Computed values

DFT-r2SCAN run on MoNiB [Pnma, No. 62] finished: formation energy = -0.4 eV per atom
DFT-r2SCAN run on chalcopyrite-type ZnSiP₂ finished: formation energy = -0.4 eV per atom [experiment: formation enthalpy = -123.9 kJ/mol]
DFT-r2SCAN run on U₅CS₃ [P6₃/mcm, No. 193] finished: formation energy = -1.0 eV per atom
DFT-r2SCAN run on NaCu2H3S2O10 [C2/m] finished: formation energy = -1.3 eV per atom